{"formula": "SrTiCu", "sg": "P4mm", "xc": "DFT-r2SCAN", "max. atomic moment [μ_B]": 0.47, "saturation magnetization [T]": 0.00, "magnitude of the spin polarization at the Fermi level [%]": 0.00, "ferromagnetic stabilization energy relative to the lowest competing magnetic order [meV per magnetic atom]": -31}
{"formula": "(110) P3N5 surface", "sg": "Pna21", "xc": "DFT-r2SCAN", "remark": "may be polar", "surface energy [J m⁻²]": 1.39}
{"formula": "AuMoN", "sg": "P4mm", "xc": "DFT-r2SCAN", "total magnetic moment per atom [μB/atom]": 0.00}
{"formula": "Ga4Al2Te3S3", "sg": "Cm", "xc": "DFT-r2SCAN", "optical dielectric constant calculated with r2SCAN": 7.14}
{"formula": "ZrAu2Al2", "sg": "C2/m", "xc": "DFT-r2SCAN", "total magnetic moment per atom [μB/atom]": 0.00}
{"formula": "SbO2F", "sg": "C2/c", "xc": "DFT-HSE06", "calculated bandgap energy [eV]": 3.26}
{"formula": "GaMoO3", "sg": "R-3", "xc": "DFT-HSE06", "V/N [Å³ per atom]": 10.5}
{"formula": "Sn2IrO6", "sg": "Pmn21", "xc": "PET-OMat, harmonic, on a structure that the potential relaxed and DFT didn't", "lowest Γ-point optical phonon frequency from a machine-learned potential (negative if imaginary) [cm-1]": 19, "highest Γ-point phonon frequency without LO-TO splitting (machine-learning potential) [cm-1]": 715, "lowest phonon frequency at cell-doubling wavevectors from a machine-learning potential (negative if imaginary) [cm-1]": 9, "MLIP minimum phonon frequency ω_min (negative if imaginary, otherwise 0) [cm-1]": 0, "maximum phonon frequency (machine-learning potential) [cm-1]": 726, "average vibrational frequency calculated with a machine-learned force field [cm-1]": 378}